Calculated properties

transition-state theory on HSE06-D3(BJ)//r2SCAN+rVV10 run on Si(110) surface with H termination, reaction PH3(g) + H* → PH2* + H2(g) (exchange with a surface group; the two bonds swap partners) at a surface Si atom, 1.25 nm² simulation cell (remark: not checked against measurements) finished: lg(r/s⁻¹) per free surface site, gas → TS, 1 Torr, 400 °C = -11.9, lg(r/s⁻¹) per free surface site, gas → TS, 1 Torr, 600 °C = -8.4, lg(r/s⁻¹) per free surface site, gas → TS, 1 Torr, 800 °C = -6.2, lg(r/s⁻¹) per free surface site, gas → TS, 1 Torr, 1000 °C = -4.6
transition-state theory on HSE06-D3(BJ)//r2SCAN+rVV10 run on silanol-terminated SiO2(101) in the α-cristobalite structure, αOH = 4.9 OH/nm² (single silanols only), reaction O-WF5* + Si2H6 → O-WHF4* + SiH2(SiH3)F (ligand swap with a co-reactant; following O-H* + WF6 → O-WF5* + HF; the grafted W is bonded to one O of the surface), 1.63 nm² simulation cell (remark: not checked against measurements) finished: lg(r/s⁻¹) per free surface site, gas → TS, 1 Torr, 100 °C = -9.2, lg(r/s⁻¹) per free surface site, gas → TS, 1 Torr, 200 °C = -7.1, lg(r/s⁻¹) per free surface site, gas → TS, 1 Torr, 300 °C = -5.7, lg(r/s⁻¹) per free surface site, gas → TS, 1 Torr, 400 °C = -4.7, log₁₀ of the first-order rate constant for reaction from the adsorbed state, in s⁻¹, at 100 °C = -3.9, log₁₀ of the first-order rate constant for reaction from the adsorbed state, in s⁻¹, at 200 °C = -0.7